Calculated properties

formula; space group; system; theory; remark; result
amorphous InGaZnO4; -; "Ga atom (bonded to 4 O; 2.84 Å from the defect) at interstitial H (charge +1; as a hydroxyl; nearest metals In at 2.5 Å, Zn at 2.5 Å, Zn at 2.5 Å, Ga at 2.8 Å and Zn at 3.1 Å)"; r2SCAN; "not checked against measurements; a learned potential made the glass; without the cell's charged background, about 0.2 eV higher per unit of positive charge; with the core hole its sign may differ"; "initial-state Ga 1s binding energy relative to the average for gallium in the defect-free film 0.25 eV; defect-induced initial-state shift in the Ga 1s binding energy of the same atom 0.11 eV"
cubic rocksalt (B1) AlN with calcium and tin substituting 25% and 25% of the cations, respectively; -; zero stress, one Al₂₄Ca₁₂Sn₁₂N₄₈ special quasirandom structure (SQS); HSE06 on r2SCAN+rVV10 geometries; this method missed its lab check; calculated VBM–CBM gap (counting any defect levels) 3.18 eV
β-Ga2O3; C2/m; F on O's site next to Li on Ga's site, charge -1, on the O site with 3 Ga at 1.84 to 1.94 Å and the Ga site with 4 O at 1.84 to 1.87 Å; r2SCAN; such values missed their lab check, which had only other elements; "Ga 2p binding-energy shift from the defect-free crystal in the initial-state approximation (average of 2 atoms 2.7 Å from the defect center) 0.06 eV; Ga 2p binding-energy shift from the defect-free crystal in the initial-state approximation (average of 2 atoms 3.1 Å from the defect center) -0.70 eV; Ga 2p binding-energy shift from the defect-free crystal in the initial-state approximation (average of 2 atoms 3.7 Å from the defect center) -0.60 eV; Ga 2p initial-state CLS (binding-energy scale, perfect-crystal reference) of one atom at a distance of 4.0 Å from the defect centre -0.55 eV"
α-cristobalite SiO2(101) with 4.9 single silanols per nm²; -; "reaction Si-O-H* + LaCp3 → Si-O-La(C5H5)2* + CpH (next cycle's ligand exchange; following O-H* + SiCl4 → O-SiCl3* + HCl and then O-SiCl3* + H2O → O-SiCl2(OH)* + HCl and then O-SiCl2(OH)* + H2O → O-SiCl(OH)2* + HCl and then O-SiCl(OH)2* + H2O → O-Si(OH)3* + HCl; the grafted Si is bonded to one O of the surface), 1.63 nm² cell"; transition-state theory on HSE06-D3(BJ)//r2SCAN+rVV10; "r2SCAN+rVV10 missed its lab check on barriers; the products lie above the transition state"; "log10 k for the surface reaction of the adsorbed reactant (k in s⁻¹, 100 °C) 5.2; log10 k for the surface reaction of the adsorbed reactant (k in s⁻¹, 200 °C) 6.9; log10 k for the surface reaction of the adsorbed reactant (k in s⁻¹, 300 °C) 8.0; log10 k for the surface reaction of the adsorbed reactant (k in s⁻¹, 400 °C) 8.8"
Si(100)-(2×1), with one H on each dimer atom; -; "band of the rock of CH3 bonded to C (mixed with the motion of the slab's own bonds; skeletal bend at Mo bonded to three N and Si; the 5th highest in wavenumber of 5 such; one mode per cell) at the reacting site after the step Si-H* + Mo(NtBu)2(NMe2)2 → Si-Mo(NtBu)2(NMe2)* + HNMe2, 1.2 nm² cell"; rev-vdW-DF2; "the product may have lower forms; less sure, as it couples to atoms that were held"; band position (harmonic approximation) 354 cm-1
wurtzite AlN; P63mc; Ga on Al's site next to Ti on Al's site, charge 0, spin 1/2, about C1 symmetry, nucleus: Ga with 4 N at 1.93 to 1.96 Å, part of the defect, 3.19 Å from the atom with the most spin; PBEsol on HSE06 geometries; the sign means little, as η is near 1; ⁶⁹Ga quadrupolar coupling constant CQ 6.16 MHz
Si diffusion into the stepped Mo(321) surface; -; areal density 1.8 Si nm⁻², inward hop from the lowest-energy on-surface site to the lowest-energy site between 2.15 and 4.3 Å deep; RPBE on rescaled rev-vdW-DF2 geometries; "not checked against measurements; a whole plane shifted sideways, so it may depend on the slab's size; a lower route may have been missed; the saddle leads to a state with a displaced host atom"; zero-point-exclusive overall barrier height 6.53 eV
aqueous cleavage of the Si-O bond of Si(OH)3-OGe(OH)3 (a cluster model of SiGe's oxide) by HF with H3PO4; -; 3 additional explicit water molecules, 1 M preassociated etchant, associative pathway; r2SCAN-D4/SMD//B3LYP-D4; this method missed its lab check; "effective activation Gibbs energy at 25 °C (maximum rise above the lowest preceding minimum, reactants included) 41.8 kJ mol⁻¹; log10 of the per-bond transition state theory rate in s⁻¹ at 25 °C with 1 M preformed etchant complex 5.5"
interstitial H in amorphous In-Ga-Zn oxide (In:Ga:Zn = 2:1:2); -; 161-atom sample no. 3; HSE06 (relaxed in HSE06) + transition-state theory with r2SCAN prefactors; "a learned potential made the glass; the activation energy is too high, to judge by measurements"; "base-10 logarithm of the defect diffusivity in cm²/s at 100 °C in the +1 charge state -16.0; base-10 logarithm of the defect diffusivity in cm²/s at 200 °C in the +1 charge state -13.1; base-10 logarithm of the defect diffusivity in cm²/s at 300 °C in the +1 charge state -11.2"
gaseous ZnEt(OEt); -; name: ethoxo(ethyl)zinc; G0W0@ωB97X-D3(BJ)//ωB97X-D3(BJ); not checked against measurements; "EB of occupied level 14 (numbered from the HOMO, degenerate levels grouped) 17.1 eV; EB of occupied level 15 (numbered from the HOMO, degenerate levels grouped) 20.0 eV; EB of occupied level 16 (numbered from the HOMO, degenerate levels grouped) 20.3 eV; EB of occupied level 17 (numbered from the HOMO, degenerate levels grouped) 23.8 eV; EB of occupied level 18 (numbered from the HOMO, degenerate levels grouped) 23.9 eV; EB of occupied level 19 (numbered from the HOMO, degenerate levels grouped) 29.5 eV"
monolayer of In₂SeTe₂ adopting the α-In₂Se₃ structure, layer sequence Te–In–Se–In–Te from top to bottom; -; relaxed from a polar start, tetrahedral metal below and octahedral metal above; HSE06 on r2SCAN+rVV10 geometries; not checked against measurements; "valence band maximum at the Γ point with respect to the top-surface vacuum level -6.067 eV; conduction band minimum at Γ relative to the top vacuum level -4.552 eV"
wurtzite GaN; P63mc; Cd on Ga's site next to Si on Ga's site, charge +1, spin 1/2, about C1 symmetry; HSE06; -; "total net spin on cadmium atoms 0.04 electrons; total net spin on gallium atoms -0.03 electrons; total net spin on nitrogen atoms 0.99 electrons; total net spin on silicon atoms 0.00 electrons"
amorphous InGaZnO_x (In/Ga/Zn molar ratio 2/1/3); -; "In atom (bonded to 5 O; 2.70 Å from the defect) at interstitial H (charge -1; as a hydroxyl; nearest metals Zn at 2.1 Å, Zn at 2.3 Å, Zn at 2.4 Å, In at 2.5 Å and In at 2.7 Å)"; LAK on r2SCAN geometries; "such values missed their lab check, which had only other elements; a learned potential made the glass; the structure isn't a minimum in HSE06; metals trap two of the electrons, and in HSE06 such forms are almost never as stable as charge +1; includes a lasting rearrangement of the glass"; nuclear quadrupole interaction constant C_Q(¹¹⁵In) 135 MHz
CH₃CH(CH₃)OH(ads) → CH₃CH(CH₃)O(ads) + H(ads) on C54-TiSi₂(131) (Si/Ti termination, a < b < c); -; -; RPBE//rev-vdW-DF2; -; "Ea from the adsorbed reactant 0.56 eV; transition-state level on the energy profile, with the gas-phase reactant as zero -0.21 eV"
non-crystalline In-Ga oxide of metal composition In:Ga = 2:1; -; "In atom (bonded to 6 O; 3.17 Å from the defect) at interstitial H (charge -1; as H on metal; nearest metals In at 1.8 Å, Ga at 2.5 Å, Ga at 2.8 Å, Ga at 2.9 Å and Ga at 3.0 Å)"; HSE06 on r2SCAN geometries; "such values missed their lab check, which had only other elements; a learned potential made the glass; usually not the lowest form at this charge; includes a lasting rearrangement of the glass"; nuclear quadrupole interaction constant C_Q(¹¹⁵In) 165 MHz
monoclinic ZrO2; P21/c; Co on Zr's site, charge -1, spin 2, about C1 symmetry, nucleus: O with 3 Zr at 2.12 to 2.25 Å and 1 Co at 2.30 Å, 2.3 Å from the atom with the most spin; HSE06; -; "a_iso(¹⁷O) -7.27 MHz; ¹⁷O anisotropic hfi parameter (A∥ − a)/2 -2.48 MHz; nuclear quadrupole coupling constant of ¹⁷O -1.05 MHz; EFG asymmetry (Vxx − Vyy)/Vzz 0.72; Voronoi spin population of the atom 0.048 electrons; s-orbital spin population in the atom's PAW sphere 0.004 electrons"